## GaAs, As self-interstitial (As<sub>i</sub>), charge 0, spin 1/2, about Cs symmetry, nucleus: Ga with 5 As at 2.44 to 2.72 Å, 2.72 Å from the atom with the most spin, mean of 2 alike
DD-PBE0 on HSE06 geometries results
remark: the isotropic part lacks core polarization
A<sub>iso</sub>(⁶⁹Ga): -59.1 MHz
dipolar hyperfine coupling T(⁶⁹Ga) (A∥ = A<sub>iso</sub> + 2T): -2.59 MHz

## amorphous Al<sub>2</sub>O<sub>3</sub> on an amorphous InGaZnO<sub>4</sub> substrate, O atom (bonded to 2 Ga at 1.88 to 1.98 Å and 1 Zn at 1.97 Å; 2.9 Å from the defect's centre; 2.6 Å into the amorphous InGaZnO4 from the interface) at a Ga vacancy with added 2 H (charge -1; 2.0 Å into the amorphous InGaZnO4 from the interface) in a stack
r2SCAN ΔSCF on HSE06 geometries results
remark: atoms' shifts narrowly missed their lab check; one small model of the interface; includes a wider rearrangement of the stack; a lower structure may be missing
E<sub>B</sub> − ⟨E<sub>B</sub>⟩ for O 1s (average taken inside the amorphous InGaZnO<sub>4</sub> without the defect): -0.44 eV

## Ir [Fm-3m, no. 225], (221) face, stepped surface with (111) terraces, unreconstructed
r2SCAN+rVV10 on rescaled PBEsol geometries results
remark: not checked against measurements
work function φ: 5.27 eV
experimental value: Ir (fcc, Fm-3m): work function = 5.27 eV (298 K)

## gas-phase ion-pair formation e⁻ + SiF3(StBu) → SiF3⁻ + StBu⁺ (rearranged) + e⁻
ωB97M-V//ωB97X-D3(BJ) results
remark: not checked against measurements
thermodynamic energy threshold E<sub>thr</sub> at 0 K: 7.90 eV